1. cubic SrO (100) deposited on rhombohedral RbLaO2 (10-14): r2SCAN+rVV10 work of separation 0.368 J/m², shortest distance across 2.75 Å, interface dipole 0.345 eV
2. hexagonal MoC (10-10)/hexagonal AlN (10-10) stack, fit 2: r2SCAN+rVV10 with HSE06 band edges (remark: this method failed a lab check: a barrier's change between two metals on one substrate) electron barrier 2.71 eV, hole barrier 2.94 eV
3. ferroelectric orthorhombic ZrO2 (110) deposited on monoclinic As2Se3 (010): r2SCAN+rVV10 work of separation 0.449 J/m², shortest distance across 1.92 Å, interface dipole -0.387 eV
4. C49-TiSi2/CdTe (110) interface: DFT (r2SCAN) interface energy 1.11 J/m²
5. Ga2ZnGeP4 in I-42m, tetragonal: DFT (r2SCAN) volume 20.1 Å³ per atom
6. Fm-3m Al(100) on Ia-3 In2O3(110): r2SCAN+rVV10 with HSE06 band edges (remark: this method failed a lab check: a barrier's change between two metals on one substrate) electron barrier -0.549 eV, hole barrier 3.15 eV
7. defect chalcopyrite ZnIn2Te4 (100) grown on cubic InP (110): r2SCAN+rVV10 with HSE06 band edges valence offset (film less substrate) 0.143 eV, conduction offset (film less substrate) 0.207 eV
8. Si0.4375Ge0.5625/Si0.9375Ge0.0625 on Si(001): HSE06 + SOC electron barrier from the first layer into the second -0.180 eV, hole barrier from the first layer into the second 0.520 eV, calculated first layer's gap 0.733 eV, calculated second layer's gap 1.07 eV
9. Er/CdS (000-1) interface: DFT (r2SCAN) interface energy -4.59 J/m²
10. Ge0.875Si0.125/Sn0.125Si0.875 heterojunction, (001) orientation, at the in-plane lattice constant of Si0.375Ge0.625: HSE06 + SOC electron barrier from the first layer into the second -0.433 eV, hole barrier from the first layer into the second 0.428 eV, calculated first layer's gap 0.834 eV, calculated second layer's gap 0.830 eV
11. HfGe/Si (111) interface: DFT (r2SCAN) interface energy 0.678 J/m²
12. hexagonal PtSn (10-10) deposited on orthorhombic Sr2Ta2O7 (010): r2SCAN+rVV10 (remark: this method failed a lab check: work of separation) work of separation 0.891 J/m²